Computed values

Within r2SCAN+U, ZnCrF<sub>4</sub> (space group P3) (remark: the magnetic order is undecided) is found to have a maximum on-site magnetic moment of 2.65 μB, a μ<sub>0M</sub> of 0.17 T, an abs((N_↑ − N_↓)/(N_↑ + N_↓)) at E<sub>F</sub> of 81 % and an energy of the lowest non-ferromagnetic order relative to the ferromagnetic state of -6 meV per magnetic atom.
Within r2SCAN+U, CuPdO<sub>2</sub> (space group P4<sub>2</sub>/mmc) is found to have a maximum on-site magnetic moment of 0.60 μB, a μ<sub>0M</sub> of 0.00 T, an abs((N_↑ − N_↓)/(N_↑ + N_↓)) at E<sub>F</sub> of 0.00 % and an energy of the lowest non-ferromagnetic order relative to the ferromagnetic state of -21 meV per magnetic atom.